Compound & Symmetry & Case & Method & Remark & Result \\
\hline
ZnRb$_2$AsH & #11 & (1 0 0) surface plane, 13.4-Å-thick slab & HSE12s & doubtful: it includes the strain energy of another functional's geometry & surface energy γ 0.12 J/m2 \\
Zr4CoPd & P4/mcc & - & PET-OMat-S (machine-learned potential) & without LO-TO splitting & highest Γ-point phonon frequency 220 cm^-1 \\
In$_2$Ni$_2$Mg$_3$ & #166 & neutral indium vacancy ($\mathrm{V_{In}}$), 28-atom cell, chemical potentials of the pure elements & AM05 & doubtful: it includes the strain energy of another functional's geometry & formation energy E$_f$ 1.99 eV \\
Pt5SSe5Te4 & P3m1 & Br substituting for Se (site 2 of 5), 1 in 15 & MACE-MPA-0 (machine-learned potential) & doubtful: it includes the strain energy of another functional's geometry & substitution energy 0.42 eV \\
rock-salt YN & Fm-3m & As substituting for N, 1 in 27 & PBEsol & - & substitution energy 3.17 eV \\
CaBaF$_2$ & #166 & (10$\bar{1}$0) surface plane, 5.0-Å-thick slab & r2SCAN & - & surface energy γ 0.55 J/m2 \\
GaRh$_2$LaGe & #107 & copper-on-gallium substitution ($\mathrm{Cu_{Ga}}$), site fraction 1/5 & r2SCAN & - & density of states N(E) averaged over approximately E$_F$ ± 0.4 eV 0.488 states/eV per atom \\
Ga$_7$InP$_2$As$_6$ & #1 & - & r2SCAN & - & length of lattice vector a 3.993 Å; b-axis lattice constant 6.920 Å; length of lattice vector c 13.78 Å \\
IrRhCoCu & P3m1 & - & r2SCAN & - & net magnetic moment μ 0.80 μB/atom \\
Ti2TaSb & P42/mmc & - & rev-vdW-DF2 & - & density of states N(E) averaged over approximately E$_F$ ± 0.4 eV 1.291 states/eV per atom \\
Mg5PdIn & P4/mmm & Cd substituting for In, 1 in 4 & optB86b-vdW & - & density of states N(E) averaged over approximately E$_F$ ± 0.4 eV 0.369 states/eV per atom \\
Ir$_2$YP$_2$ & #129 & (1 0 0) surface plane, 4.1-Å-thick slab & HSE06 & - & vacuum work function 4.35 eV \\